Computed values

We ran ωB97M-V//ωB97X-D3(BJ) on the gas-phase dissociation WF2(NH2)⁺ → WF2 + NH2⁺ (remark: not checked against measurements; a ground state's spin is unsure) and found that its fragmentation energy at 0 K is 6.99 eV.

We ran ωB97M-V//ωB97X-D3(BJ) on the gas-phase dissociation HfCl3(NSi2H6)⁺ → HfCl3 + NSi2H6⁺ (rearranged) (remark: not checked against measurements) and found that its fragmentation energy at 0 K is 1.23 eV.

We ran ωB97M-V//ωB97X-D3(BJ) on InFBr2⁻(g) → InBr2⁻(g) + F(g) (remark: not checked against measurements) and found that its fragmentation energy at 0 K is 3.59 eV.

We ran ωB97M-V//ωB97X-D3(BJ) on the gas-phase dissociation Zn(OMe)⁺ → Zn + OCH3⁺ (rearranged) (remark: not checked against measurements; the ion is at best metastable) and found that its fragmentation energy at 0 K is -0.17 eV.

When the gas-phase dissociation NiCpF⁻ → NiCp⁻ + F is calculated with ωB97M-V//ωB97X-D3(BJ) (remark: not checked against measurements; the double hybrid and the other functionals disagree; a ground state's spin is unsure), the fragmentation energy at 0 K is 5.73 eV.

When the gas-phase dissociation TaCl5(PMe3)⁺ → TaCl5⁺ + PMe3 is calculated with ωB97M-V//ωB97X-D3(BJ) (remark: not checked against measurements), the fragmentation energy at 0 K is 2.85 eV.

We ran ωB97M-V//ωB97X-D3(BJ) on the gas-phase release of a singly charged chlorine cation from RuCl2(CO)2⁺ to form RuCl(CO)2 (remark: not checked against measurements; a ground state's spin is unsure) and found that its fragmentation energy at 0 K is 6.42 eV.

We ran ωB97M-V//ωB97X-D3(BJ) on the gas-phase dissociation TaCl(OMe)⁻ → Ta(OMe) + Cl⁻ (remark: not checked against measurements; a ground state's spin is unsure) and found that its fragmentation energy at 0 K is 2.67 eV.